Computed values

r2SCAN+rVV10 predicts that initially clean RuAl(110) after adsorption of 4.0 N atoms per nm² (1.00 nm² cell) (remark: from a provisional projection; r2SCAN+rVV10's magnetism here may be an artefact) has an average Ru-Al back-bond ICOHP before surface modification (bonds that stay intact, surface Ru that receives 1 added N) of -1.94 eV and a mean ICOHP of the intact Ru–Al back bonds after modification, for surface Ru bonded to 1 added N of -1.70 eV.